First-principles data

WSe$_{2}$, Se PKA, 2H polytype, bonded to 3 W, 150-atom cell at 0 K, at r2SCAN+rVV10's lattice, kicked along [0.7 0.3 -1 0.48], 31° from pointing at a bonded neighbour, on a line that passes 0.9 Å from the Se atom 4.6 Å ahead, one trajectory after a recoil of 67.5 eV | r²SCAN molecular dynamics | number of vacant Se sites left 1 | number of vacant W sites left 0.00 | number of atoms left out of place (interstitial, shifted or on another element's site) 1 | number of atoms that took a like atom's site 2 | final distance of the struck atom from its site 3.3 Å